## trigonal ordered Hf0.25Zr0.25Ti0.5S2 (P3m1, No. 156), ε_[11-20] = -3%, uniaxial
rVV10 results
remark: without LO-TO splitting
ω_max(Γ): 363 1/cm

## Cu2TiP2 (P-3m1)
HSE12s results
computed energy gap: 0.00 eV

## tetragonal CaNb2Ir2 (I4/mmm, No. 139)
HSE06 results
DOS within ~0.2 eV of EF: 0.419 states/eV per atom
Hill shear modulus: 58.82 GPa
Young's modulus E in the Hill approximation: 157.6 GPa
elastic constant C11: 254.6 GPa
elastic constant C12: 132.9 GPa
elastic constant C13: 118.1 GPa

## AgIn (P-1)
PBEsol+D3(BJ) results
remark: doubtful: it relaxed to a cell whose proportions differ from the given one's by over 8%
DOS within ~0.2 eV of EF: 0.260 states/eV per atom
mean Fermi velocity ⟨vF⟩: 9.284 10⁵ m/s

## Ga2AlB2P5 (R3m)
LAK results
computed lowest direct bandgap: 1.333 eV

## orthorhombic B6N5Sb (Pmm2, No. 25)
r2SCAN results
DOS within ~0.4 eV of EF: 0.103 states/eV per atom

## orthorhombic Rb2P3N3 (Fmmm, No. 69)
BEEF-vdW results
electron band mass: 0.69 m_e

## monoclinic NaAuSrSe2 (P2/c, No. 13)
HSE06 results
computed energy gap: 3.03 eV

## trigonal Ti6Sn2O (P-3m1, No. 164)
PBEsol results
DOS within ~0.2 eV of EF: 0.988 states/eV per atom

## monoclinic MgV2O6 (C2/m, No. 12)
r2SCANh results
computed energy gap: 3.95 eV

## ScLaPt2Al2 (P-3m1)
SevenNet-l3i5 (machine-learned potential) results
volume per atom: 20.6 Å3/atom

## tetragonal Al3BP4 (P-4m2, No. 115)
r2SCAN results
calculated density: 2.466 g/cc
⟨dNN⟩: 2.252 angstrom
cell length a: 3.672 angstrom
lattice constant c: 10.77 angstrom
mean Al-site bond distance (CN = 4): 2.332 angstrom

## MgCoO2 (P4/mmm)
HSE06 results
remark: not the ground state; doubtful
computed energy gap: 1.28 eV

## orthorhombic Hf5Mo (Cmmm, No. 65), using the Ta5Mo cell parameters
r2SCAN results
⟨dNN⟩: 2.738 angstrom
mean Hf-site bond distance (CN = 14): 3.043 angstrom

## monoclinic Ba2Co3IrCu2 (Pm, No. 6)
PBEsol results
computed energy gap: 0.00 eV

## tetragonal Li2RaGeSe4 (I-42m, No. 121)
MS0 results
volume per atom: 26.7 Å3/atom